N-decorated O vacancy near the interface of amorphous ZrO2 on amorphous Al2O3, d_int = 0.1 Å (in a-Al2O3, from interface #1) by r2SCAN meta-GGA (remark: one site in one model; the defect moves or rebonds away from this site; includes a wider rearrangement of the stack; an unsure charge correction; its depth differs with its charge; the same calculation in HSE06 missed its lab check) => (+5/+2) charge transition level above the VBM of amorphous ZrO2 0.89 eV
an O vacancy near the interface of amorphous ZrO2 on amorphous SiO2, 1.3 Å into the amorphous ZrO2 from interface 2, at a site bonded to 3 Zr by r2SCAN meta-GGA (remark: one site in one model; the defect moves or rebonds away from this site; a nearby site is lower; a lower state of another sort isn't counted; a lower structure may be missing; the same calculation in HSE06 missed its lab check) => (+2/0) charge transition level above the VBM of amorphous ZrO2 2.99 eV